compound; space group; case; functional; remark; result
PbHfO3; R-3; (11-20) surface, 5.6 Å film; rev-vdW-DF2; -; electron affinity 2.68 eV
Mg2Al3GaTe8; C2; -; r2SCAN meta-GGA; -; formation energy -0.68 eV per atom
IrAsTe; P21/c; (100) surface, 12.4 Å film; r2SCAN meta-GGA; -; ionization energy 4.93 eV
Al1 P1 S1 Si1; -; isolated sheet; GAM; doubtful; electron affinity 4.02 eV